First-principles data

HfMoSi (Pnma) by r²SCAN+SOC (remark: doubtful: it includes the strain energy of another functional's geometry) -> formation energy per atom -0.7 eV per atom